* a single Al adatom on bare cubic TaN(100), distorted, unreacted with the surface: r2SCAN+rVV10 (remark: this method missed its lab check; the slab's magnetism may be an artefact; a soft, vacancy-free slab, unlike the real crystal) energy gain on adsorption of an isolated atom, E(slab) + E(free atom) − E(adatom/slab) 3.38 eV
* single Cu adatom on TiN(111) with 1 ML of O occupying the sites of the next N layer, unreacted with the surface: RPBE (remark: the same calculation in r2SCAN+rVV10 missed its lab check; an idealized termination) energy gain on adsorption of an isolated atom, E(slab) + E(free atom) − E(adatom/slab) 1.08 eV
* single Ni adatom on a free monolayer of MoS2, with one top S in 16 missing, unreacted with the surface: r2SCAN+rVV10 (remark: this method missed its lab check) energy gain on adsorption of an isolated atom, E(slab) + E(free atom) − E(adatom/slab) 4.20 eV
* a single Au adatom on α-cristobalite SiO2(101) with 4.9 F per nm², unreacted with the surface: rev-vdW-DF2 (remark: the same calculation in r2SCAN+rVV10 missed its lab check) energy gain on adsorption of an isolated atom, E(slab) + E(free atom) − E(adatom/slab) 0.19 eV
* lone Mo adatom on pristine Si(100) (asymmetric dimers, p(2×2) periodicity), unreacted with the surface: rev-vdW-DF2 (remark: the same calculation in r2SCAN+rVV10 missed its lab check) energy gain on adsorption of an isolated atom, E(slab) + E(free atom) − E(adatom/slab) 4.98 eV